r2SCAN predicts that Bi3O4Cl [C2/c] (at 300 K) has a phonon thermal conductivity of 1.0 W/m-K, a κL (isotopically pure) of 1.0 W/m-K, a lattice thermal conductivity κL for 100 nm grains of 0.93 W/m-K, a lattice thermal diffusivity αL of 0.55 mm²/s, a constant-volume volumetric heat capacity ρc_v of 1.87 MJ/(m³ K) and a specific-heat-weighted anharmonic phonon linewidth in percent of frequency of 4.3.

r2SCAN gives NiAlS2 [I212121] (300 K) a κL,a of 4.4 W/m-K, a lattice thermal conductivity along the b axis of 3.4 W/m-K and a lattice thermal conductivity along the c axis of 3.7 W/m-K.

r2SCAN gives ordered ZnSe0.2S0.8 [I-4m2] (600 K) a phonon thermal conductivity of 7.8 W/m-K, a κL (isotopically pure) of 8.0 W/m-K, a lattice thermal conductivity κL for 100 nm grains of 3.9 W/m-K, a lattice thermal diffusivity αL of 3.9 mm²/s, a constant-volume volumetric heat capacity ρc_v of 2.01 MJ/(m³ K) and a specific-heat-weighted anharmonic phonon linewidth in percent of frequency of 4.0.

r2SCAN predicts that La3AgGeS7 [P63] (at 600 K) has a κL,a of 0.88 W/m-K, a lattice thermal conductivity along the b axis of 0.88 W/m-K and a lattice thermal conductivity along the c axis of 1.6 W/m-K.